r2SCAN predicts that B incorporated in place of trivalent Si (bonded to three C) near the interface between SiO2 and basal-plane 4H-SiC (0.8 Å into the 4H-SiC from interface 1, the Si face, (0001), of 4H-SiC against SiO2) (remark: one site in one model; shallow levels aren't counted) has an energetically favored charge state across the whole 4H-SiC bandgap of 0.00 e.